Simulation summary

Ti₈MnCu₇ in P4mm by r²SCAN → net spin moment 0.00 Bohr magnetons per atom
Bi₂PoTeS in P2₁/m by r2SCAN+D4 → shear elastic modulus 17 GPa, Young's modulus 43 GPa
AgCuAl2S4 in Pc by r²SCAN → Young's modulus 76 GPa
CaSiAs2S6 in P-1, no spin by r²SCAN → mass density 2.64 g/cm³, cohesive energy Ec 3.76 eV/atom
MoFe₃Al₆Si₂ in C222, (1 1 1) surface by r²SCAN (remark: may be polar) → surface formation energy 1.91 J/m²
Mg₂NbN₃ in Ccc2 by DD-r2SCANH with spin-orbit coupling → computed band gap 2.99 eV
TbInSb₂ in P6₃/mmc by r2SCAN+rVV10 → E_form -0.53 eV/atom
LiFeSe2 in P3m1 by r2SCANh → computed lowest direct bandgap 1.50 eV, mass density 3.93 g/cm³, signed distance to the hull of all other phases (positive above) 109 meV/atom